Computed values

r2SCAN run on Zr2TiAuC (P4/mmm) finished: formation energy = -0.67 eV per atom
r2SCAN run on TmNi3Ga2 (P6/mmm, hexagonal) finished: formation energy = -0.57 eV per atom
r²SCAN+rVV10 run on SrAg2PbCl8 (P-1) finished: formation energy = -1.34 eV per atom
r2SCAN run on Co2Ni2Pt (C2/m, monoclinic) finished: formation energy = -0.06 eV per atom